We ran DD-RSH-CAM on chlorine on the oxygen site (ClO) in Zn2SnO4 in P4122 (site 8d, coordination Zn ×3, Sn ×1, d_avg = 2.04 Å) and found that its distance from the Cl atom to its nearest neighbour, Zn (charge +1) is 2.37 Å and its displacement of the Cl atom from the lattice site (charge +1) is 0.33 Å.